According to harmonic transition-state theory on RPBE//rev-vdW-DF2, the dissociation of CH3C(CH3)CH3* into CH3C(CH2)CH3* and H* on the Si-terminated (112) surface of tetragonal WSi2 precovered with 14.5 Si/nm² (1.24 nm² cell) (remark: the surface itself rearranges; the layer rearranges into a lower form than its reference; an adsorbed state may be short-lived; the search may have missed a lower arrangement of the layer) has a log10 of the forward rate constant in s⁻¹ (200 °C) of -4.6, a log10 of the forward rate constant in s⁻¹ (300 °C) of -1.5 and a log10 of the forward rate constant in s⁻¹ (400 °C) of 0.7.

At the PBE0-D3(BJ)//ωB97X-D3(BJ) level, the oxidative addition Ir(CH2CHCH2)(CO)3(g) + NH3(g) → IrH(CH2CHCH2)(NH2)(CO)3(g) (remark: the same calculation in ωB97M-V missed its lab check on transition metals' reaction enthalpies) shows a reaction enthalpy at 298 K of 90.7 kJ/mol.

According to LAK with a full core hole on r²SCAN geometries, an O atom (of a hydroxyl; neighbours Ga at 1.97 Å (which has 4 O), In at 2.14 Å (5 O), Zn at 2.47 Å (4 O); H at 0.981 Å; 0.98 Å from the defect) at interstitial H (charge +1; as a hydroxyl; nearest metals Ga at 2.4 Å, In at 2.7 Å, Zn at 2.9 Å, In at 2.9 Å and Zn at 3.2 Å) in low-density amorphous InGaZnO4 (4.75 g/cm³) (1 eV broadening, energy scale calibrated to ZnO's measured peak) (remark: not checked against measurements; a learned potential made the glass) has a peak cross-section of the O K-edge absorption (the only peak) of 1.91 Mb.

According to rev-vdW-DF2, the reaction CCHCHCHCO* → CCHCHCHC* + O* on Pt(111) (remark: this method missed its lab check) has an activation barrier from the adsorbed reactant of 2.25 eV.

According to G0W0 from r²SCAN + r²SCAN relaxation energies, Re on Y's site in YAl3N4 (Cm) (an ordered alloy) (remark: spin-orbit coupling matters here, and is left out; less sure for a partly filled d or f shell; a charge may not be stable; an unsure finite-size correction; the carriers may be the host's own; the host's gap may be too narrow; not converged with the cell's size; not checked against measurements) has a transition level above valence band (+4/+3) of 0.20 eV.

At the HSE06 on r²SCAN geometries level, Zn2SnO4 (P4122) with 12.5% of the Sn sites occupied by Ti (1.5×10²¹ cm⁻³) (periodic array of neutral dopants, at the undoped r2SCAN lattice, no spin-orbit coupling) (remark: not checked against measurements; other states lie between the host-like edges) shows a theoretical gap between the doped cell's filled and empty bands (at the sampled k-points) of 3.313 eV.

According to r²SCAN+rVV10//rev-vdW-DF2, CH3OH* → CH3* + OH* on CH2CHCH2-precovered Ir(111) (2.9 CH2CHCH2/nm²) (1.03 nm² cell) (remark: not checked against measurements) has a reaction energy (each species adsorbed separately) of -0.37 eV.

According to HSE06 hybrid DFT, carbon interstitial near the heterointerface of an amorphous Al2O3 film on amorphous InGaZn4O7 (5.5 Å into the amorphous Al2O3 from interface 2, bonded to 1 Al + 2 O at charge +2) (remark: one site in one model; shallow levels aren't counted) has a stable charge across the gap of amorphous InGaZn4O7 of 2 e.

At the r²SCAN+rVV10 on rescaled r²SCAN geometries level, B hopping between interstitial positions in nickel monosilicide (#62) (remark: not checked against measurements; the barrier for three-dimensional diffusion is at rougher settings; one hop wasn't confirmed by a DFT saddle, so a barrier may be higher) shows a migration barrier for diffusion in three dimensions (without zero-point energy) of 1.13 eV and a migration barrier for diffusion in three dimensions (with zero-point energy from r2SCAN) of 1.11 eV.

According to PBEsol on HSE06 geometries, Ge on Zr's site next to interstitial F in monoclinic ZrO2 (P21/c) (charge 0, spin 1/2, about C1 symmetry) (remark: a lower, rearranged state exists) has a net spin on all the F atoms of 0.00 electrons, a net spin on all the Ge atoms of 0.00 electrons, a net spin on all the O atoms of 1.02 electrons and a net spin on all the Zr atoms of -0.02 electrons.

According to harmonic transition-state theory on rev-vdW-DF2, the reaction Ru(dmbd)(CO)3* → Ru(dmbd)(CO)2* + CO* on Ru(10-15) precovered with 5.9 NH per nm² (1.69 nm² cell, dmbd: 2,3-dimethylbutadiene) (remark: this method missed its lab check on clean surfaces' barriers; the barrier may be far too high, as the path may not begin at the reactant's lowest pose; the layer rearranges into a higher form than its reference, and a lower one may exist; the search may have missed a lower arrangement of the layer; the barrier may be far too high, as the top wasn't joined to the reactant; no saddle, as the path falls straight to the products; may be too fast, as any rise to the separated fragments isn't counted) has a log10 of the reaction probability per collision from the gas (300 °C, if the layer doesn't block it) of 0.0.

At the HSE06 hybrid DFT level, interstitial H near the interface of SiO2 on the polar faces of GaN (1.8 Å into the amorphous SiO2 from interface 1, the Ga face, (0001), of GaN against SiO2, bonded to 1 O at charge +1, bonded to 1 Si at charge -1) (remark: one site in one model; a metastable level; includes a wider rearrangement of the stack; the H stays a proton, with its electrons on the stack's own atoms; this method missed its lab check) shows a transition level above valence band of GaN (0/-1) of 1.66 eV, a transition level below conduction band of GaN (0/-1) of 1.55 eV, a transition level above valence band of amorphous SiO2 (0/-1) of 2.70 eV and a transition level below conduction band of amorphous SiO2 (0/-1) of 4.77 eV.